Computed values

Formula; Space group; Method; Remark; Alloy formation enthalpy from the C2 parent compounds ZnSeF and ZnSF [meV per atom]
Zn2SeSF2; P1; HISS; doubtful: it includes the strain energy of another functional's geometry; 5.160